{"compound": "a-InGaZnO4 obtained at a quenching rate of 270 K ps⁻¹", "system": "O atom (bonded to 2 In and 1 Ga; 3.75 Å from the defect) at interstitial H (charge +1; as a hydroxyl; nearest metals Zn at 2.4 Å, Zn at 2.5 Å, Zn at 2.6 Å, Ga at 2.6 Å and In at 2.6 Å)", "method": "DFT-r2SCAN", "remark": "not checked against measurements; a learned potential made the glass; without the cell's charged background, about 0.2 eV higher per unit of positive charge; with the core hole its sign may differ", "initial-state O 1s binding-energy shift (relative to its element's mean in the defect-free film) [eV]": -0.02, "initial-state O 1s binding-energy shift (relative to the same atom without the defect) [eV]": -0.05}